Calculated properties

We ran DD-PBE0 on HSE06 geometries on C on Si's site next to Si on C's site in 4H-SiC (P63mc) (4H polytype, charge +1, spin 1/2, on the hexagonal site of C and the quasi-cubic site of Si, about Cs symmetry, nucleus: C with 4 Si at 1.87 to 1.91 Å, 3.11 Å from the atom with the most spin, mean of 2 alike) and found that its isotropic ¹³C hyperfine coupling constant is 16.1 MHz, its anisotropic ¹³C HFC A_aniso (A∥ = A_iso + 2A_aniso) is 12.2 MHz and its net unpaired spin inside the atomic Voronoi polyhedron is 0.111 electrons. We ran optB88-vdW//rev-vdW-DF2 on HCHO* → CH2* + O* on acac-precovered Mo(110) (2.3 acac/nm²) (1.75 nm² cell, acac: acetylacetonate) (remark: not checked against measurements; the layer rearranges into a lower form than its reference; the layer has a lower arrangement that the search missed) and found that its ΔEr (each adsorbed species calculated separately) is -1.67 eV. We ran r²SCAN on a Zn atom (bonded to 4 O and 1 H; to 5 O without the defect; 1.67 Å from the defect) at an O vacancy holding one H (charge -1; as H on metal; the missing O was bonded to 1 Ga and 3 Zn; nearest metals Zn at 1.7 Å, Ga at 2.1 Å, Zn at 2.5 Å, Zn at 2.8 Å and In at 2.8 Å) in a-InGaZnO (In:Ga:Zn = 2:1:2) (remark: such values missed their lab check; a learned potential made the glass; it may ionize in a larger cell; metals trap two of the electrons, and in HSE06 such forms are almost never as stable as charge +1) and found that its ⁶⁷Zn C_Q is 24.3 MHz and its asymmetry parameter of the nuclear quadrupole interaction is 0.55. When Ce-doped α-Ga2O3 (R-3c) with 6.25% of the Ga sites substituted (2.6×10²¹ cm⁻³) (periodic neutral impurities, r2SCAN lattice of the undoped host, spin-orbit coupling neglected) is calculated with r²SCAN (remark: not checked against measurements; dopant states pin the Fermi level, so the carrier count is an estimate), the mean energy of the minority-spin Ce f level in the conduction band (above the valence band edge) is 6.25 eV, the bottom of the minority-spin Ce f level in the conduction band (above the valence band edge) is 5.84 eV, the top of the minority-spin Ce f level in the conduction band (above the valence band edge) is 7.26 eV, the filling of the minority-spin Ce f level in the conduction band is 0.0 % and the share on Ce of the minority-spin Ce f level in the conduction band is 88 %. We ran PBEsol on HSE06 geometries on B on Si's site next to interstitial Na in alpha-quartz SiO2 (P3221) (charge +1, spin 1/2, about C1 symmetry, nucleus: Si with 4 O at 1.61 to 1.62 Å, 3.82 Å from the atom with the most spin) (remark: not fully relaxed) and found that its net unpaired spin inside the atomic Voronoi polyhedron is 0.001 electrons. We ran HISS on interstitial O near the Si(001)/SiO2 interface (d = 0.4 Å into Si, interface 1, q = +2: bonded to 2 Si, q = -2: bonded to 2 Si, EF at VBM of Si, referenced to O2 molecules) (remark: one site in one model; the defect moves or rebonds away from this site; not checked against measurements) and found that its formation energy for a defect charge of 0 is -4.03 eV. We ran r²SCAN ΔSCF on r²SCAN+rVV10 geometries on an O atom (bonded to N, and to 2 Hf of the surface) of intact adsorbed N2O on clean m-HfO2(001) (0.95 nm⁻² coverage) (remark: its lab check passed, but had no case like this; the surface is metastable, as it has a lower form) and found that its EB(O 1s) (adsorbate-free surface E_vac = 0, calibrated to one experimental line) is 538.08 eV, its O 1s BE shift from the substrate signal is 2.04 eV, its initial-state contribution to the O 1s core-level shift relative to the substrate peak is 1.61 eV and its final-state term of ΔEB(O 1s) relative to the substrate peak is 0.43 eV. When the reaction Sc* + 3 F* + 2 C2H6(g) → Sc vacancy + ScF(C2H5)2(g) + 2 HF(g) at a top Sc atom (originally bonded to 5 F) on ScF3(100) at its fivefold site (1.62 nm² cell) is calculated with RPBE//r²SCAN+rVV10 (remark: r2SCAN+rVV10 missed its lab check on which materials etch; includes a rearrangement of the surface; the vacancy's form may be peculiar to r2SCAN+rVV10), the overall reaction energy per removed atom is 9.94 eV. We ran RPBE ΔSCF on r²SCAN+rVV10 geometries on an I atom (bonded to Ti of the surface) of reacted HI (split into I (on Ti) and H (on Ti)) on clean (100) surface of TiN (0.86 nm⁻² coverage) (remark: not checked against measurements; other products may be lower) and found that its BE(I 3d5/2) + Φ(adsorbate-free surface) − BE(I 3d5/2, I bonded to H in HI gas) is -5.88 eV. When diffusion of the pair of substitutional S and a vacancy on Si sites along the (111) twin boundary in MnP-type NiSi is calculated with RPBE (remark: not checked against measurements; a lower path may exist), the migration energy along [1-10] is 2.36 eV, the Em (in-plane, ⊥ [1-10]) is 2.36 eV, the lowest activation energy for migration along the boundary minus that in the bulk is 0.99 eV and the migration barrier in the easiest direction minus the bulk's, plus the segregation energy is -0.04 eV. We ran harmonic transition-state theory on RPBE//rev-vdW-DF2 on the reaction RhCp(CO)2* → RhCp(CO)* + CO* on Rh(100) and found that its log10 of the reactive uptake coefficient per gas-surface collision at T = 300 °C is 0.0. When a single interstitial V atom in a-Ti35Al15N50 (atom relaxed after insertion at the largest voids, unweighted mean over sites) is calculated with r²SCAN (remark: a learned potential made the glass), the net Bader charge on V at the saddle point of the lowest-barrier jump is 1.21 e, the volume of the Bader basin of V at the easiest hop's saddle is 10.7 Å3, the magnetic moment of V at the saddle point of the lowest-barrier hop is 1.80 Bohr magnetons and the nearest-neighbor distance of V at the saddle point of the lowest-barrier hop is 1.99 angstrom.